BaCa2Te3 in P-3m1, (10-11) surface, ending in half a plane of Te over Ca, Te and Ba by r2SCAN+rVV10 → average surface stress (fxx + fyy)/2 (positive in tension) 0.1 N/m
LaRhSi(100) surface in No. 198, terminated by Rh over La by r²SCAN → average surface stress (fxx + fyy)/2 (positive in tension) 0.9 N/m
BaGa2H2(10-11) surface in No. 164, terminated by H over Ga by r²SCAN → average surface stress (fxx + fyy)/2 (positive in tension) 0.2 N/m
Tb2Rh3Sn5(010) surface in No. 36, terminated by Rh over Sn and Sn by r²SCAN → average surface stress (fxx + fyy)/2 (positive in tension) 1.4 N/m